At the r2SCAN level, Na3Bi2ScO6 [C2/m] shows an E above hull of 89 meV per atom, a cohesion energy of 4.34 eV atom⁻¹, a ρ_calc of 6.25 g/cm³ and a ΔEf with SOC of -1.856 eV atom⁻¹.